Calculated properties

rev-vdW-DF2 predicts that the reaction Ir(C2H4)2(Cp)* + O* → Ir(C2H4)2* + cyclo[CH(O)CHCHCHCH]* on Ir(100) (remark: this method puts whole depositions too far uphill; a bond is so stretched that an adsorbate may be little more than its pieces) has a reaction energy with each species adsorbed separately of -3.36 eV.
r2SCAN+rVV10//rev-vdW-DF2 gives Al(N(CH$_3$)$_2$)2F* → Al(N(CH$_3$)$_2$)F* + N(CH$_3$)$_2$* on the Al/Ru-terminated RuAl(110) surface (remark: this method puts whole depositions too far uphill; the slab's lower magnetic state isn't used) a reaction energy with each species adsorbed separately of 0.45 eV.
rev-vdW-DF2//r2SCAN+rVV10 predicts that the reaction N-SiH(NMe2)2* + NH2 → N-SiH(NH2)(NMe2)* + NMe2 (ligand's substitution by a radical; following N-H* + SiH(NMe2)3 → N-SiH(NMe2)2* + HNMe2; the grafted Si is bonded to one NH of the surface) on β-Si$_3$N$_4$(0001) bearing 6.0 NH$_2$ groups and 6.0 NH groups per nm² (1.50 nm² supercell) (remark: not checked against measurements) has an energy change on going from the separated reactants to the separated products of -0.63 eV, a reaction energy ΔE, separated reactants → adsorbed products (before desorption) of -1.02 eV and a desorption energy of the volatile product of 0.39 eV.
r2SCAN+rVV10//rev-vdW-DF2 gives the reaction CH3CH2CHC* → CH3CHCHC* + H* on Al/Cu-terminated θ-CuAl2(101) (remark: not checked against measurements) a reaction energy with each species adsorbed separately of 0.10 eV.
optB88-vdW//rev-vdW-DF2 predicts that Al–N(CH$_3$)$_2$ bond cleavage in Al(N(CH$_3$)$_2$)(C$_2$H$_5$)* to Al(C$_2$H$_5$)* + N(CH$_3$)$_2$* on the Al-terminated (110) surface of D023-ZrAl$_3$ (remark: this method puts whole depositions too far uphill) has a reaction energy with each species adsorbed separately of -0.03 eV.
rev-vdW-DF2 gives the loss of one H atom from adsorbed H$_2$O to the Mo(110) surface, leaving OH* and H*, at a chlorine precoverage of 5.3 atoms per nm² (supercell area of 1.12 nm²) (remark: not checked against measurements) a reaction energy with each species adsorbed separately of -1.06 eV.
rev-vdW-DF2 predicts that CH$_3$CHCHC(CH$_3$)O* → CH$_3$CCHC(CH$_3$)O* + H* on the Al-terminated Ni$_2$Al$_3$(10$\bar{1}$1) surface (remark: not checked against measurements) has a reaction energy with each species adsorbed separately of 0.42 eV.
RPBE//rev-vdW-DF2 gives the reaction CH2CHCC* + O* → CHCHCC* + OH* on Rh(100) (remark: not checked against measurements) a reaction energy with each species adsorbed separately of -0.14 eV.
optB88-vdW//rev-vdW-DF2 gives the surface step SiCl$_3$N(C(CH$_3$)(NCH$_3$))(CH$_3$)* → SiCl$_2$N(C(CH$_3$)(NCH$_3$))(CH$_3$)* + Cl* on the Ni/Si-terminated NiSi(010) surface (axes b < a < c) (remark: not checked against measurements; a lower, chelated state may have been missed) a reaction energy with each species adsorbed separately of -1.15 eV.
rev-vdW-DF2 predicts that the dissociation step *Co(CH$_2$CHCH$_2$)(CO)$_3$ → *Co(CO)$_3$ + *CH$_2$CHCH$_2$ on the (0001) facet of Co (remark: this method puts whole depositions too far uphill; a ligand is bound by another atom than usual) has a reaction energy with each species adsorbed separately of -0.56 eV.
rev-vdW-DF2 on r2SCAN+rVV10 geometries predicts that the reaction Ti-O + HCl → Ti-Cl + H-O of one molecule with one Ti-O bond in amorphous TiO2 (at one 2.03 Å bond picked as typical, with the attacked Ti bonded to 6 O, and the leaving O to 3 Ti at angles of 107° and 118° to the bond) (remark: the same calculation in r2SCAN+rVV10 missed its lab check on reaction energies; a learned potential made the glass; other bonds change too; the search is unsure in glasses with a metal; the molecule splits at another bond first) has an energy of the product minus that of the free molecule plus the empty glass of 1.36 eV.
rev-vdW-DF2 gives the surface reaction CH$_3$CNCH$_3$_ads → CH$_3$CNCH$_2$_ads + H_ads on CoSi$_2$(110), Co/Si termination (remark: not checked against measurements) a reaction energy with each species adsorbed separately of 0.40 eV.
rev-vdW-DF2 predicts that the reaction Me-amd* → CH3NC(CH3)NCH2* + H* on Al/Cu-terminated η2-CuAl(001) (axes b < c < a) (Me-amd: N,N'-dimethylacetamidinate) (remark: not checked against measurements) has a reaction energy with each species adsorbed separately of 0.19 eV.
rev-vdW-DF2 on r2SCAN+rVV10 geometries predicts that the reaction Ge-O + HBr → Ge-Br + H-O of one molecule with one Ge-O bond in glassy GeO$_2$ (lowest value found among bonds of this type) (remark: the same calculation in r2SCAN+rVV10 missed its lab check on reaction energies; a learned potential made the glass; the attacked bond doesn't fully break) has an energy of the product minus that of the free molecule plus the empty glass of -1.05 eV.
rev-vdW-DF2 predicts that the reaction NH3* + F* → NH2* + HF* on Ru(0001) precovered with 13.8 O per nm² (supercell area of 1.02 nm²) (remark: not checked against measurements; the layer rearranges into a higher form than its reference, and a lower one may exist) has a reaction energy with each species adsorbed separately of -0.29 eV.
r2SCAN+rVV10 gives the reaction H* + H* → H2(g) (recombinative desorption) at two neighbouring rebonded atoms at a step's foot (Si-H and Ge-H) on otherwise Cl-terminated Si(001)-(2×1) with rebonded SB steps (4.73 nm² supercell) (remark: not checked against measurements) a ΔE$_{rxn}$ (separated products) of 2.02 eV, a ΔE$_r$ to the adsorbed product state, prior to desorption of 1.97 eV and a desorption energy of the volatile product of 0.05 eV.
rev-vdW-DF2//r2SCAN+rVV10 gives the ligand transfer F* + AlCl(CH3)2 → Cl* + AlF(CH3)2, which hands Cl to a top Al atom (originally bonded to 6 F; already with 2 Cl in place of as many F) on α-AlF3(01-12) at its sixfold site (1.92 nm² cell) (remark: not checked against measurements; the ligand ends on another atom) an energy change of reaction, separated reactants to products after desorption of 0.12 eV.
rev-vdW-DF2//r2SCAN+rVV10 gives the etch step (*Si)2SiF2 + Br(g) → (*Si)SiBrF2 + *Si• (Br• breaking the Si-Si back bond; once the site has reacted with 1 F2) on Si(111) with one F bonded to every outermost Si atom (1.15 nm² supercell) (remark: not checked against measurements; an adsorbed atom starts beneath the surface; the path was followed in a higher electronic state; without the halogen atom's spin-orbit coupling) a reaction energy from the separated reactants to the product of -1.64 eV.
optB88-vdW//rev-vdW-DF2 predicts that SiH$_3$CH$_3$* dissociation to CH$_3$* and SiH$_3$* on the Si-terminated NbSi$_2$(10$\bar{1}$2) surface at a precoverage of 16.3 F nm⁻² (supercell area of 1.53 nm²) (remark: not checked against measurements; the surface itself rearranges; it may split as it lands; the layer rearranges into a higher form than its reference, and a lower one may exist; the layer has a lower arrangement that the search missed; may include a further rebuilding of the surface) has a reaction energy with each species adsorbed separately of 0.75 eV.
RPBE//rev-vdW-DF2 predicts that the reaction SiFCH3* → CH3* + SiF* on Si-terminated HfSi(210) (axes b < c < a) (remark: not checked against measurements) has a reaction energy with each species adsorbed separately of 1.21 eV.
HSE06-D3(BJ)//r2SCAN+rVV10 gives the reaction C2H5* + H* → C2H6(g) (recombinative desorption) at the two atoms of one dimer (Ga-C2H5 and P-H) on otherwise clean GaP(001)-2×4 with mixed dimers (2.36 nm² cell) (remark: not checked against measurements; the surface rearranged as it relaxed) a reaction energy ΔE with the products at infinite separation of 0.22 eV, an energy change to the adsorbed products, before desorption of -0.02 eV and an energy of desorption of the volatile reaction product of 0.24 eV.
rev-vdW-DF2 predicts that cyclo[C(CH$_2$CH$_3$)CH$_2$CH$_2$CH$_2$CH$_2$]* → cyclo[C(CH$_2$CH$_3$)CH$_2$CH$_2$CH$_2$CH]* + H* on the Al-terminated (100) surface of NiAl (remark: not checked against measurements) has a reaction energy with each species adsorbed separately of -0.58 eV.
HSE06-D3(BJ)//r2SCAN+rVV10 with a CCSD(T) cluster correction gives the reaction O-SiH2(NHtBu)* + NH2 → O-SiH(NHtBu)* + NH3 (hydrogen abstraction by a radical; following O-H* + SiH2(NHtBu)2 → O-SiH2(NHtBu)* + tBuNH2; the grafted Si is bonded to one O of the surface) on α-cristobalite SiO2(101) with 4.9 single silanols per nm² (1.63 nm² cell) (remark: not checked against measurements) a final-state energy with the by-product desorbed, referenced to the isolated reactants of -0.69 eV, a ΔE (separated reactants → adsorbed products, before desorption) of -1.30 eV and an energy of desorption of the volatile reaction product of 0.60 eV.
HSE06-D3(BJ)//r2SCAN+rVV10 predicts that the etch step (*NH)2(*O)Si(OH) + HF(g) → (*NH)2SiF(OH) + *OH (HF breaking the Si-O back bond) on amorphous Si$_2$N$_2$O with NH$_2$, OH and NH surface densities of 1.7, 3.4 and 3.4 nm⁻², respectively (1.18 nm² slab cell, reaction at the Si with starting bonds of 1.62 and 1.66 Å to O and 1.70 and 1.73 Å to N, of which the 1.66 Å one is cleaved) (remark: not checked against measurements; its edge-sharing tetrahedra may be unusually reactive; one patch of a glass that a learned potential made; one site of one small amorphous model; the product has a lower form; the surface is metastable, as it has a lower form) has a reaction energy from separated reactants to product of -0.41 eV.